* KRu₂P₂ in I4/mmm: DFT-PBE V/N 21 Å3/atom
* Cs₂SiF₆ (cesium silicofluoride) in Fm3̄m: DFT-r2SCAN hole self-trapping energy 1.73 eV, energy of the self-trapped hole level above the valence band maximum 5.96 eV
* 1.1 µm of AlP, doped to 1e15 cm⁻³: DFT-PBEsol energy of formation from the binary constituents 0.0 meV atom⁻¹
* Zn₂BeTe₃ in Imm2: DFT-HSE06 magnetic moment per atom 0.0 μB per atom